First-principles data

## Ba5Bi3 (P63/mcm), Pb replacing Bi (Pb_Bi), on 1 of 12 sublattice sites
r2SCAN+rVV10+SOC results
density of states within about 0.4 eV of the Fermi level: 0.389 states/eV per atom

## Al3CuRu2 (P4/mmm), (101)-oriented surface, 11.4 Å thick layer
PET-MAD-S 1.6 (machine-learned potential) results
surface energy: 2.67 J/m2

## Co2Fe9Mn3Ni (Cm)
HSEsol results
remark: doubtful: it includes the strain energy of another functional's geometry
energy of mixing from MnFe3Ni and MnFe3Co in the R3m structure: -67.56 meV/atom

## wolframite-type InO4V (P2/c)
DD-r2SCANH results
computed widest gap near the Fermi level: 3.150 eV
computed gap between filled and empty levels: 3.150 eV